DFT results

Calculations on BaSrLuFeO6 (space group #216) with WC yield a largest spin moment on one atom of 2.251 μB.
With HSE06, we obtain for Cu2BiMnSe4 (space group #121) a largest spin moment on one atom of 4.280 μB.
Calculations on Rb2RuI6 (space group #225) with HSE06 yield a largest spin moment on one atom of 1.535 μB.
Calculations on Ca3CoO6 (space group Fm-3m) with PBEsol yield a largest spin moment on one atom of 1.350 μB.
With rev-vdW-DF2, we obtain for SO4 (space group #15) a largest spin moment on one atom of 0.440 μB.
Calculations on ZnMn2CrO6 (space group #146) with vdW-DF-cx yield a largest spin moment on one atom of 3.096 μB.
Calculations on CoOF (space group P41212) (spins up-up-down-down) with mTASK yield a largest spin moment on one atom of 2.964 μB.
With r²SCAN, we obtain for coffinite (uranium orthosilicate) a largest spin moment on one atom of 1.980 μB.
With PBEsol, we obtain for Li2BaCrO4 (space group #121) (spins 90° spiral) a largest spin moment on one atom of 1.433 μB and an energy relative to the parallel start of -0.396 meV per Cr atom.
With BEEF-vdW, we obtain for Zr2TiVS8 (space group #164) (at 2 GPa) a largest spin moment on one atom of 1.168 μB.
With HSE06, we obtain for MnCr2GeS6 (space group R3) (R3 order with 38% unlike pairs) a largest spin moment on one atom of 4.434 μB.
Calculations on Cs2MoI3Br3 (space group P-3m1) (-2% biaxial strain in the (0001) plane) with HSEsol yield a largest spin moment on one atom of 1.807 μB.
With CAM-B3LYP, we obtain for MnGe4S5 (space group #79) (spins alternating (101) planes) a largest spin moment on one atom of 4.470 μB.
Calculations on Cd3MnS3Se (space group #38) with HSE06 yield a largest spin moment on one atom of 4.478 μB.
With SCAN, we obtain for BaMnOsO6 (space group #149) a largest spin moment on one atom of 2.742 μB.
Calculations on Ti7In4 (space group R-3m) with BEEF-vdW (remark: doubtful) yield a largest spin moment on one atom of 0.526 μB.